Computed values

TASK predicts that O vacancy with added H near the amorphous Al2O3/amorphous InGaZn4O7 interface (0.1 Å into the a-Al2O3 from interface 1) (remark: one site in one model; one charge is only metastable; the glass itself may hold the carrier; the passivant doesn't stay bonded at the defect; includes a wider rearrangement of the stack; its depth differs with its charge; the same calculation in HSE06 missed its lab check) has an E_t − E_v (+2/+1), a-InGaZn4O7 of -0.95 eV.